formula & symmetry & case & functional & result \\
\hline
VNbWRu3 & P4mm, no. 99 & +1.6% biaxial strain in the (001) plane & HSE & near-Fermi-level density of states (DOS, window half-width ≈ 0.2 eV) 0.522 states/eV per atom \\
Y2CoNi4Si3 & P-4m2 & +2% uniaxial strain along [100] & r²SCAN & near-Fermi-level density of states (DOS, window half-width ≈ 0.2 eV) 0.639 states/eV per atom; spin polarization ratio near the Fermi energy -11.17 %; maximum local spin moment 1.943 μB; strain energy per atom 3.473 meV/atom; uniaxial stress (+ tensile, − compressive) 3.806 GPa \\
La2Pd4CuGa3 & P-4m2, no. 115 & - & GGA-PBEsol & near-Fermi-level density of states (DOS, window half-width ≈ 0.2 eV) 0.693 states/eV per atom \\
SrAg4Zn & P-6m2, no. 187 & +3% biaxial strain in the (0001) plane, other dimensions held & WC & near-Fermi-level density of states (DOS, window half-width ≈ 0.2 eV) 0.443 states/eV per atom \\
FeNi5 & P4/mmm, no. 123 & +2% biaxial strain in the (001) plane & r²SCAN & near-Fermi-level density of states (DOS, window half-width ≈ 0.2 eV) 0.985 states/eV per atom; spin polarization ratio near the Fermi energy -69.43 %; maximum local spin moment 2.906 μB \\
MoSe2 & C2/m, no. 12 & on the lattice of MoTe2 & HSE & near-Fermi-level density of states (DOS, window half-width ≈ 0.2 eV) 0.259 states/eV per atom \\
Zr2GeP3 & P-4m2, no. 115 & on the lattice of Zr2GeAs3 & N12-SX & near-Fermi-level density of states (DOS, window half-width ≈ 0.2 eV) 0.270 states/eV per atom \\
MnAl2 & P4/mmm & - & DFT-LDA & near-Fermi-level density of states (DOS, window half-width ≈ 0.2 eV) 0.842 states/eV per atom; mean Fermi speed 2.826 10⁵ m/s; spin polarization ratio near the Fermi energy 24.23 %; maximum local spin moment 0.807 μB \\
TiIn2AlO6 & R3 & +2% biaxial strain in the (0001) plane & r²SCAN-L & near-Fermi-level density of states (DOS, window half-width ≈ 0.2 eV) 0.429 states/eV per atom; spin polarization ratio near the Fermi energy 91.34 %; maximum local spin moment 0.708 μB \\
TaPt2Pd & Pmmn, no. 59 & +1.6% biaxial strain in the (001) plane & HSE & near-Fermi-level density of states (DOS, window half-width ≈ 0.2 eV) 0.311 states/eV per atom \\
TiMo5Ir2 & P-4m2, no. 115 & +4.5% uniaxial strain along [100] & vdW-DF-C09 & near-Fermi-level density of states (DOS, window half-width ≈ 0.2 eV) 1.089 states/eV per atom \\
MnB4 & Immm, no. 71 & +2.4% biaxial strain in the (100) plane & DFT-LDA & near-Fermi-level density of states (DOS, window half-width ≈ 0.2 eV) 0.249 states/eV per atom; spin polarization ratio near the Fermi energy 16.60 %; maximum local spin moment 0.440 μB \\